DFT results

Formula	System	Functional	Remark	net Rh gain per ALD cycle at a substrate temperature of 200 °C [atoms/nm²]	net Rh gain per ALD cycle at a substrate temperature of 300 °C [atoms/nm²]	net Rh gain per ALD cycle at a substrate temperature of 400 °C [atoms/nm²]
thermally activated ALD of rhodium on Rh(111) with [Rh(η5-EtC5H4)(CO)2] in the first half-cycle and CH<sub>3</sub>OH in the second	doses: 10 Pa for 2 s then 100 Pa for 10 s, with 5 s purges	a mean-field microkinetic model on RPBE//rev-vdW-DF2 (worse than guessing on published processes)	this model missed its lab check; the model has no sink for the precursor's carbon, so any that stays limits growth; unlimited, CVD-like growth from an endless supply of gas, with solid C favoured	15	220	190